First-principles data

Crystal, Symmetry, Method, Calculated band gap [eV], lab value
O2Si, Ia-3, r²SCAN0, 9.0, O2Si (phase not stated): band gap 9.0 eV (300 K)